Computed values

hybrid DFT (HSE06) run on tetragonal Pt5PdZn4 (101) (space group P4/mmm), 11.1 Å film finished: density of states within about 0.2 eV of the Fermi level = 0.332 states/eV per atom
hybrid DFT (HSE06) run on tetragonal TaNi4Al5 (101) (space group P4/mmm), 11.2 Å film finished: calculated band gap = 0.0 eV
DFT (r2SCAN) run on monoclinic ordered In0.8Ga0.2As0.8Sb0.2 (010) (space group Cm), 8.6 Å film finished: surface energy = 0.5 J/m2
DFT-LDA run on tetragonal Cs2PdF4 (space group P4/mmm), Ba_Cs defect, 1 in 8 finished: net spin moment of the cell = 1 μB, largest spin moment on one atom = 0.174 μB
DFT-LDA run on Ca4YSe5 (space group I4/m), (110) surface, 13.0 Å film finished: work function = 2.5 eV
DFT (r2SCAN) run on tetragonal Sc4Ge2O (space group I4/mmm), Bi_Ge defect, 1 in 10 finished: density of states within about 0.4 eV of the Fermi level = 0.750 states/eV per atom
vdW-DF3-opt1 run on orthorhombic Mo5B2P (space group Fmmm), Se_P defect, 1 in 4 finished: density of states within about 0.4 eV of the Fermi level = 0.667 states/eV per atom
MS1 run on monoclinic AgAuS (space group P21/m), V_Au^{0} defect, 36-atom cell, from the pure elements (remark: doubtful: it includes the strain energy of another functional's geometry) finished: formation energy = 0.6 eV
HISS run on orthorhombic LaGe5 (space group Immm), O_i^{0} defect, 24-atom cell finished: density of states within about 0.4 eV of the Fermi level = 0.314 states/eV per atom
DFT-LDA run on monoclinic SnGe5Se3Te3 (space group Cm), V_Ge^{0} defect (site 1 of 5), 36-atom cell, from the pure elements finished: formation energy = 0.5 eV
DFT (PBEsol) run on trigonal Ba2SrAu6 (space group P-31m), Sr_Ba^{0} defect, 27-atom cell (remark: doubtful: the average over energy may be far from the value at the Fermi level itself, and can even change the other way) finished: density of states within about 0.4 eV of the Fermi level = 0.347 states/eV per atom
BEEF-vdW run on triclinic NaAgCl6 (space group P-1), V_Cl^{0} defect (3-fold site), 32-atom cell, from the pure elements (remark: doubtful: it includes the strain energy of another functional's geometry) finished: formation energy = 0.7 eV
hybrid DFT (HSE06) run on RbAlO2 (space group I-42d), (110) surface, 4.0 Å film finished: calculated band gap = 3.9 eV
HISS run on tetragonal Sr2InRh3Sn4 (space group P-4m2) finished: density of states within about 0.4 eV of the Fermi level = 0.460 states/eV per atom
DFT (r2SCAN) run on TiAgZn6 (space group P4/mmm), Mg substituting for Ti, 1 in 4 finished: density of states within about 0.4 eV of the Fermi level = 0.337 states/eV per atom
DFT (r2SCAN) run on cubic barium ferroniobate (space group Fm-3m), Ta_Nb defect, 1 in 4 (remark: not the ground state) finished: substitution energy = -0.6 eV